Computed values

1. amorphous HfO2 with 6.7 OH per nm², reaction [C4H9S]* + HfCp2Cl2 → Cl* + [C4H9S]Hf(C5H5)2Cl (HfCp2Cl2 = dichlorobis(cyclopentadienyl)hafnium) at a full inhibitor layer of butanethiol (bound by BuSH + OH* → C4H9S* + H2O; 3.3 per nm²), 1.19 nm² cell: r2SCAN+rVV10 (remark: not checked against measurements; one patch of a glass that a learned potential made) energy change of reaction from isolated reactants to adsorbed products -0.31 eV
2. amorphous indium gallium zinc oxide with an atomic ratio of In:Ga:Zn = 3:1:1, In atom (bonded to 5 O; to 6 O without the defect; 2.66 Å from the defect) (the lower in shift of 2 such) at an O vacancy (charge +2; the missing O was bonded to 4 In; nearest metals In at 2.4 Å, Ga at 2.4 Å, In at 2.6 Å, In at 2.7 Å and In at 2.7 Å): r²SCAN (remark: not checked against measurements; a learned potential made the glass; the structure isn't a minimum in HSE06; without the cell's charged background, about 0.2 eV higher per unit of positive charge; with the core hole its sign may differ) initial-state chemical shift of the In 1s binding energy from its mean in the defect-free film -0.04 eV, In 1s binding energy shift in the initial-state approximation, relative to the same atom without the defect 0.12 eV
3. scandium–zinc neutral-atom pair in isolation, most stable electronic state found within the spin-unrestricted approach: scalar-relativistic r2SCAN difference between the numbers of majority- and minority-spin electrons at 0.2 Å 3, difference between the numbers of majority- and minority-spin electrons at 0.25 Å 3, difference between the numbers of majority- and minority-spin electrons at 0.3 Å 3, difference between the numbers of majority- and minority-spin electrons at 0.35 Å 1, difference between the numbers of majority- and minority-spin electrons at 0.4 Å 1, difference between the numbers of majority- and minority-spin electrons at 0.45 Å 3
4. gas-phase dissociative ionization e⁻ + SiH(OMe) → Si(OMe) + H⁺ + 2 e⁻: ωB97M-V//ωB97X-D3(BJ) (remark: not checked against measurements) 0 K thermochemical threshold energy 16.67 eV
5. O<sub>3</sub>/monolayer WSe<sub>2</sub>, freestanding, 0.66 intact molecules per nm²: r2SCAN+rVV10 (remark: the gap nearly closes, so it's sensitive to the cell and method) net QTAIM charge of the adsorbate -0.20 e, adsorption-induced change in vacuum level, ΔE<sub>vac</sub> 0.18 eV
6. gas-phase dissociative ionization e⁻ + SiMe3(NH2) → SiMe3 + NH2⁺ + 2 e⁻: CCSD(T)//ωB97X-D3(BJ) (remark: not checked against measurements) 0 K thermochemical threshold energy 15.77 eV
7. the reaction MoCl* → Mo* + Cl* on Si-terminated tetragonal MoSi2(112) precovered with 7.3 Si per nm², 1.24 nm² cell: rev-vdW-DF2 (remark: this method puts whole depositions too far uphill; the surface itself rearranges; the layer rearranges into a higher form than its reference, and a lower one may exist; the layer rearranges into a lower form than its reference; the search may have missed a lower arrangement of the layer; the products may have a lower form, or attract) reaction energy relative to isolated adsorbed species, without coadsorbate interactions 0.17 eV
8. otherwise hydrogen-terminated 4H-SiC(000-1) surface with steps one bilayer high, reaction H2O(g) → OH* + H* (dissociative adsorption) at two neighbouring atoms of a step's edge (bare Si and bare Si), 2.62 nm² simulation cell: r2SCAN+rVV10 O-Si bond length of the newly formed bond in the product 1.67 angstrom, H-Si bond length of the newly formed bond in the product 1.49 angstrom
9. Zr(OtBu)4 adsorbed on hydroxylated α-Al2O3(0001), with 15.3 bridging OH per nm², 0.73 intact molecules per nm²: RPBE-D3//r2SCAN+rVV10 (remark: not checked against measurements) E<sub>slab</sub>+ads − E<sub>slab</sub> − E<sub>ads</sub>,free -1.23 eV
10. reaction AlH3(N(CH3)3)* → AlH3* + N(CH3)3* on Al-terminated RuAl(100) precovered with 1.9 tmm per nm², 1.07 nm² cell, tmm: trimethylenemethane: harmonic transition-state theory on r2SCAN+rVV10//rev-vdW-DF2 (remark: the same calculation in rev-vdW-DF2 missed its lab check on clean surfaces' barriers; no saddle was found on the path; may be too fast, as any rise to the separated fragments isn't counted) log10(k<sub>f</sub>/s⁻¹) at 200 °C 3.9, log10(k<sub>f</sub>/s⁻¹) at 300 °C 5.9, log10(k<sub>f</sub>/s⁻¹) at 400 °C 7.3, log10 of the reactive uptake coefficient at 300 °C, excluding site blocking by the layer 0.0
11. am-SiO<sub>2</sub> with a surface OH concentration of 4.1 per nm², C atom (in C3H9O3Si; bonded to 3 H and O; one of 3 alike) of the adsorbed product of the step O-H* + SiPh(OMe)3 → O-Si(OMe)3* + C6H6, adsorbate coverage of 0.69 per nm²: PBEsol ΔSCF on r2SCAN+rVV10 geometries (remark: its lab check passed, but had no case like this; one small patch, and a learned potential made the glass; the surface is metastable, as it has a lower form; the product may have lower forms) C 1s core ionization energy (relative to the vacuum level of the surface with no adsorbate, calibrated using one experimental peak) 292.13 eV
12. bare monoclinic WO3(001), ordered monolayer of the alcohol C4H10O (R-OH → RO* + H*, R = butyl, H* on a surface anion): r2SCAN+rVV10 on rev-vdW-DF2 geometries (remark: not checked against measurements; a small difference, which magnifies errors; at one density or more, protons moved, so the layer isn't quite the equation's product) differential reaction energy per molecule from 1.84 to 3.69 molecules/nm² (negative = favorable) -1.6 eV
13. gas-phase dissociation Ta(NtBu)(NEtMe) → Ta(NEtMe) + NtBu: ωB97M-V//ωB97X-D3(BJ) (remark: not checked against measurements) D_0 5.80 eV
14. InGaZnO<sub>4</sub> in a low-density amorphous state at 5.53 g/cm³, O atom (bonded to 2 In and 1 Zn; to 3 In without the defect; 1.62 Å from the defect) at an O vacancy (charge +2; the missing O was bonded to 1 In, 1 Ga and 1 Zn; nearest metals Zn at 2.4 Å, In at 2.5 Å, Ga at 2.7 Å, Zn at 3.0 Å and In at 3.2 Å): LAK on r2SCAN geometries (remark: such values missed their lab check; a learned potential made the glass) nuclear quadrupole coupling constant C_Q of ¹⁷O -5.15 MHz
15. clean Ru(0001), reaction CF3C2H4SH → C3H4F3S* + H* (by S-H scission), surface cell area 1.01 nm², p = 10 Pa: transition-state theory on r2SCAN+rVV10 (remark: this method missed its lab check on sticking probabilities; an upper limit; no saddle was found) log10 of the probability of reaction per gas-surface collision at 250 °C 0.0
16. interstitially incorporated Ru in amorphous W<sub>36</sub>Si<sub>14</sub>N<sub>50</sub>, inserted into the largest voids, then relaxed, average over sites: RPBE on r2SCAN geometries (remark: the same calculation in r2SCAN missed its lab check; a learned potential made the glass; the glass settled further at some sites; single hops understate the barrier to diffusion) lowest barrier for a single hop 1.00 eV, E<sub>sol</sub> at the TS of the minimum-barrier hop (vs. bulk Ru) 2.01 eV